{"formula": "otherwise Br-covered Si(001)-2×1", "case": "reaction SiH2Cl2(g) → SiH2Cl* + Cl* (dissociative adsorption) at the two atoms of one dimer (bare Si and bare Si), 2.36 nm² cell", "xc": "rev-vdW-DF2//r2SCAN+rVV10", "remark": "not checked against measurements", "energy of adsorption before reaction, with negative values for bound states [eV]": -0.64, "reaction energy ΔE, separated reactants → product [eV]": -1.98}
{"formula": "hydroxyl-terminated m-HfO₂(-111) with 2.3 terminal and 2.3 bridging OH groups per nm²", "case": "etch step *Hf + *OH + HBr(g) → *Hf-Br + H2O(g) (HBr turning OH into H2O), cell area 1.31 nm²", "xc": "HSE06-D3(BJ)//r2SCAN+rVV10", "remark": "not checked against measurements", "energy of adsorption before the reaction step (negative if bound) [eV]": -0.64, "ΔEr from isolated reactants to desorbed products [eV]": -0.67, "energy change from the separated reactants to the products as adsorbed, desorption not included [eV]": -1.82, "desorption energy of the product molecule [eV]": 1.14}
{"formula": "amorphous SiO2 with 4.1 OH per nm²", "case": "etch step (*O)2SiF2 + H2S(g) → (*O)SiF2(SH) + *OH (H2S breaking the Si-O back bond; once the site has reacted with 1 HF), at the Si that starts bonded to F at 1.57, F at 1.58, O at 1.60 and O at 1.61 Å, whose 1.61 Å bond breaks, 1.45 nm² cell", "xc": "HSE06-D3(BJ)//r2SCAN+rVV10 with a ωB97M-V cluster correction", "remark": "not checked against measurements; one patch of a glass that a learned potential made; one site of one small amorphous model; the surface is metastable, as it has a lower form", "energy change on adsorption of the intact reactant (negative if bound) [eV]": -0.42, "ΔE (separated reactants → product) [eV]": 0.32}
{"formula": "β-Si3N4(0001) with 6.0 NH2 and 6.0 NH per nm²", "case": "reaction N-H* + SiH3(NSi2H6) → N-SiH3* + disilazane (first ligand exchange), 1.50 nm² cell", "xc": "HSE06-D3(BJ)//r2SCAN+rVV10", "remark": "not checked against measurements", "energy of adsorption before reaction, with negative values for bound states [eV]": -0.60, "reaction energy after desorption of the gaseous product, relative to the separated reactants [eV]": -0.26, "E_rxn with the gaseous product still adsorbed, relative to the separated reactants [eV]": -0.73, "desorption energy E_des (gaseous product) [eV]": 0.47}
{"formula": "amorphous-phase Al₂O₃, θ(F) = 7.2 nm⁻²", "case": "ligand transfer F* + AlCl(CH3)2 → Cl* + AlF(CH3)2, which hands Cl to a top Al atom (originally bonded to 2 O and 2 F), cell area 1.11 nm²", "xc": "r2SCAN+rVV10", "remark": "not checked against measurements; one patch of a glass that a learned potential made; the surface is metastable, as it has a lower form", "energy of adsorption before the reaction step (negative if bound) [eV]": -1.98, "ΔEr from isolated reactants to desorbed products [eV]": 0.02, "energy change from the separated reactants to the products as adsorbed, desorption not included [eV]": -1.25, "desorption energy of the product molecule [eV]": 1.27}
{"formula": "clean Si(001)-(2×1) with the top three layers replaced by Ge", "case": "reaction SiH2Cl2(g) → SiHCl2* + H* (dissociative adsorption) at the two atoms of one dimer (bare Ge and bare Ge), surface supercell of 2.36 nm²", "xc": "HSE06-D3(BJ)//r2SCAN+rVV10", "remark": "not checked against measurements", "energy of adsorption before reaction, with negative values for bound states [eV]": -0.55, "reaction energy ΔE, separated reactants → product [eV]": -1.81}
{"formula": "amorphous InGaZnO₄ with 6.9×10¹⁴ OH/cm²", "case": "reaction O-Si(OEt)3* + H2O → O-Si(OH)(OEt)2* + EtOH (co-reactant's ligand exchange; following O-H* + Si(OEt)4 → O-Si(OEt)3* + EtOH; the grafted Si is bonded to one O of the surface), surface supercell of 1.16 nm²", "xc": "RPBE//r2SCAN+rVV10", "remark": "not checked against measurements; one patch of a glass that a learned potential made", "energy of adsorption before reaction, with negative values for bound states [eV]": -0.21, "reaction energy after desorption of the gaseous product, relative to the separated reactants [eV]": -0.24, "energy change from the separated reactants to the separated products, at the energetically preferred site found [eV]": -0.37, "E_rxn with the gaseous product still adsorbed, relative to the separated reactants [eV]": -0.17, "desorption energy E_des (gaseous product) [eV]": -0.07}
{"formula": "bare TiN(100) surface", "case": "reaction ZnEt2 → ZnEt* + Et* (dissociative adsorption), surface supercell of 1.16 nm²", "xc": "RPBE//r2SCAN+rVV10", "remark": "not checked against measurements", "energy of adsorption before reaction, with negative values for bound states [eV]": 0.35, "reaction energy ΔE, separated reactants → product [eV]": 1.14}